r2SCAN+rVV10 run on TlLuOS [P-3m1] finished: cell volume per atom = 20.5 Å3/atom
r2SCAN run on ordered Mg0.5Cd0.5Te [R3m] finished: cell volume per atom = 34.5 Å3/atom